{"formula": "OZn", "case": "under uniaxial strain of +1% in the [0001] direction, other dimensions fixed", "xc": "Tersoff (force field)", "E(ε) − E(0) [meV/atom]": 0.803, "σ (uniaxial, tension positive) [GPa]": 2.177}
{"formula": "LaLiP2Pb", "sg": "Pmmm, no. 47", "xc": "DFT (PBE)", "E_f [eV atom⁻¹]": -0.73}
{"formula": "CdMgO6Sn2", "sg": "Cm, no. 8", "case": "uniaxial strain ε = -2% along [100]", "xc": "DFT (PBE)", "E(ε) − E(0) [meV/atom]": 1.216, "σ (uniaxial, tension positive) [GPa]": -1.267}
{"formula": "GeS4Si", "sg": "I-4, no. 82", "case": "uniaxial strain ε = +3.6% along [110]", "xc": "DFT (PBE)", "E(ε) − E(0) [meV/atom]": 2.242, "σ (uniaxial, tension positive) [GPa]": 0.824}
{"formula": "Hf7Si8Zr", "sg": "Pmmm, no. 47", "xc": "WC", "remark": "doubtful: it includes the strain energy of another functional's geometry", "E_f [eV atom⁻¹]": -0.52}
{"formula": "GeSe4Sn", "sg": "Cmmm, no. 65", "xc": "MACE-MPA-0 (machine-learned potential)", "remark": "doubtful: it relaxed to a cell whose proportions differ from the given one's by over 8%", "average volume per atom [Å3/atom]": 26.3}
{"formula": "corundum-type Ti2O3", "sg": "R-3c", "expt.": "density 4.6 g/cm³ (trigonal), a = 5.158, c = 13.611 Å (corundum, 296 K)", "xc": "DFT (PBEsol)", "theoretical density [g/cm3]": 4.683, "mean nearest-neighbour (NN) spacing [Å]": 2.000, "lattice parameter along the a axis [Å]": 5.043, "lattice parameter c [Å]": 13.88, "average distance from the Ti site to its 6 nearest neighbors [Å]": 2.028}
{"formula": "Si2TiW", "sg": "Pmc21, no. 26", "case": "uniaxial strain ε = -1.5% along [010]", "xc": "PET-OMat-S (machine-learned potential)", "average volume per atom [Å3/atom]": 14.4}
{"formula": "tetragonal MoNiO6Sr2", "case": "under uniaxial strain of +3% in the [100] direction, other dimensions fixed", "xc": "DFT (PBEsol)", "magnetic moment per atom [μ_B/atom]": 0.20}
{"formula": "R8 Ge", "sg": "R-3", "case": "+1% biaxial strain in the (0001) plane", "expt.": "unstrained Ge (cubic, Fd-3m): density 5.323 g/cm³ (298 K)", "xc": "DFT (PBE)", "lattice parameter along the a axis [Å]": 10.12, "lattice parameter c [Å]": 5.934, "theoretical density [g/cm3]": 5.498, "mean nearest-neighbour (NN) spacing [Å]": 2.520, "minimum first-shell distance around Ge [Å]": 2.511, "longest Ge–neighbour distance in the first coordination sphere [Å]": 2.569}
{"formula": "Al2SnZr", "sg": "Pmm2, no. 25", "case": "uniaxial strain ε = +1% along [100]", "xc": "WC", "DOS near E_F (about ±0.2 eV) [states/eV per atom]": 0.427}
{"formula": "O4SnTi", "sg": "Pnc2, no. 30", "xc": "DFT (PBEsol)", "remark": "doubtful", "m_h* (harmonic average over directions) [m0]": 1.842}